First-principles data

A free-standing 2D crystal of ordered MoSe1.5Te0.5 (space group C2/m) (1-layer slab) was studied in optB88-vdW, where its cleavage energy Ecl equals 0.41 J m-2.